Calculated properties

Ti(CH3)* → Ti(CH2)* + H* on N/Ti-terminated TiN(100) by harmonic transition-state theory on optB88-vdW//rev-vdW-DF2 (remark: the same calculation in rev-vdW-DF2 missed its lab check on barriers; the program warned about an electronic state; the barrier may be too low, as DFT didn't follow the whole path) => 200 °C forward rate constant, log10(k/s⁻¹) 6.7, 300 °C forward rate constant, log10(k/s⁻¹) 7.9, 400 °C forward rate constant, log10(k/s⁻¹) 8.6, common logarithm of the rate constant of the back reaction in s⁻¹ per site, at 300 °C and unit coverages 13.1
the reaction CH3CCH* → CH2CCH* + H* on Rh(211) by harmonic transition-state theory on optB88-vdW//rev-vdW-DF2 (remark: the same calculation in rev-vdW-DF2 missed its lab check on barriers) => 200 °C forward rate constant, log10(k/s⁻¹) 6.8, 300 °C forward rate constant, log10(k/s⁻¹) 7.8, 400 °C forward rate constant, log10(k/s⁻¹) 8.5, common logarithm of the rate constant of the back reaction in s⁻¹ per site, at 300 °C and unit coverages 7.2, common logarithm of the reaction probability per molecule striking the surface from the gas at 300 °C 0.0
the reaction CCN* → C2* + N* on Al-terminated RuAl(100) by harmonic transition-state theory on r2SCAN+rVV10//rev-vdW-DF2 (remark: the same calculation in rev-vdW-DF2 missed its lab check on barriers; a much lower path may exist) => 200 °C forward rate constant, log10(k/s⁻¹) -13.9, 300 °C forward rate constant, log10(k/s⁻¹) -9.3, 400 °C forward rate constant, log10(k/s⁻¹) -5.9, common logarithm of the rate constant of the back reaction in s⁻¹ per site, at 300 °C and unit coverages -6.4
dissociation of adsorbed cyclo[C(CHCH3)CHCHCHCH] into cyclo[C(CHCH2)CHCHCHCH]* and H* on Al/Ir-terminated IrAl(110) by harmonic transition-state theory on RPBE//rev-vdW-DF2 => 200 °C forward rate constant, log10(k/s⁻¹) 4.6, 300 °C forward rate constant, log10(k/s⁻¹) 5.9, 400 °C forward rate constant, log10(k/s⁻¹) 6.8, common logarithm of the rate constant of the back reaction in s⁻¹ per site, at 300 °C and unit coverages 4.2, common logarithm of the reaction probability per molecule striking the surface from the gas at 300 °C -5.8
the reaction Mo((CH3)3CN)(N(CH3)2)* → Mo((CH3)3CN)* + N(CH3)2* on Si-terminated tetragonal MoSi2(112) by harmonic transition-state theory on r2SCAN+rVV10//rev-vdW-DF2 (remark: the same calculation in rev-vdW-DF2 missed its lab check on barriers; only an estimate, as no saddle converged) => 200 °C forward rate constant, log10(k/s⁻¹) 3.1, 300 °C forward rate constant, log10(k/s⁻¹) 4.8, 400 °C forward rate constant, log10(k/s⁻¹) 6.0, common logarithm of the rate constant of the back reaction in s⁻¹ per site, at 300 °C and unit coverages 4.8
the reaction SiHI3* → SiHI2* + I* on Si-terminated ZrSi2(021) (axes c < a < b) by harmonic transition-state theory on rev-vdW-DF2 (remark: this method missed its lab check on barriers; no saddle, as the path falls straight to the products) => 200 °C forward rate constant, log10(k/s⁻¹) 11.4, 300 °C forward rate constant, log10(k/s⁻¹) 11.6, 400 °C forward rate constant, log10(k/s⁻¹) 11.7, common logarithm of the rate constant of the back reaction in s⁻¹ per site, at 300 °C and unit coverages -3.6, common logarithm of the reaction probability per molecule striking the surface from the gas at 300 °C 0.0
surface reaction CH3CH2OH_ads → CH3CHOH_ads + H_ads on single-crystal W(110) by harmonic transition-state theory on RPBE//rev-vdW-DF2 => 200 °C forward rate constant, log10(k/s⁻¹) 4.5, 300 °C forward rate constant, log10(k/s⁻¹) 5.9, 400 °C forward rate constant, log10(k/s⁻¹) 6.8, common logarithm of the rate constant of the back reaction in s⁻¹ per site, at 300 °C and unit coverages 3.6, common logarithm of the reaction probability per molecule striking the surface from the gas at 300 °C -8.6
cyclo[CH(O)CHCHCHCH]* → C5H5* + O* on the Mo(111) surface by harmonic transition-state theory on r2SCAN+rVV10//rev-vdW-DF2 (remark: the same calculation in rev-vdW-DF2 missed its lab check on barriers) => 200 °C forward rate constant, log10(k/s⁻¹) 11.0, 300 °C forward rate constant, log10(k/s⁻¹) 11.4, 400 °C forward rate constant, log10(k/s⁻¹) 11.7, common logarithm of the rate constant of the back reaction in s⁻¹ per site, at 300 °C and unit coverages -2.3